Calculated properties

Q: What does r2SCAN give for a Sr atom occupying a Hf lattice site neighboring a N atom occupying an O lattice site in ferroelectric orthorhombic HfO$_2$ (charge 0, at a 3-fold site of O, C1 symmetry, local vibrational mode: the only one, mainly a stretch of O-N) (remark: its lab check passed, but had no case like this)?
A: The change in harmonic vibrational frequency on ¹⁵N labelling of the ¹⁴N atom of the defect is -17.9 cm⁻¹ and the ¹⁶O → ¹⁸O isotope shift of the harmonic frequency for an O atom 1.40 Å from the defect N atom is -25.5 cm⁻¹.

Q: What does r2SCAN give for H in an interstitial position neighboring an As atom occupying a Si lattice site in 4H-SiC [P6$_3$mc] (4H polytype, charge 0, Cs symmetry, local vibrational mode: the 3rd highest of 3)?
A: The change in harmonic wavenumber upon deuteration at the defect's H site is -374.3 cm⁻¹ and the harmonic isotopic frequency ratio ω_H/ω$_D$ (D substituted for the H atom of the defect) is 1.352.

Task: estimate the r2SCAN result for N in an interstitial position neighboring N in an interstitial position in diamond cubic Si [Fd$\bar{3}$m] (charge 0, C2h symmetry, local vibrational mode: the 4th highest of 8, shared by the defect's N and N).
Answer: change in harmonic vibrational wavenumber upon ¹⁵N labeling of both ¹⁴N atoms in the defect -17.5 cm⁻¹

Q: What does r2SCAN give for a S atom occupying an O lattice site neighboring a C atom occupying a Si lattice site in alpha-quartz SiO$_2$ [P3$_2$21] (charge +1, C1 symmetry, local vibrational mode: the 2nd highest of 2) (remark: its lab check passed, but had no case like this)?
A: The change in harmonic wavenumber when the defect's carbon-12 atom is replaced by carbon-13 is -38.4 cm⁻¹.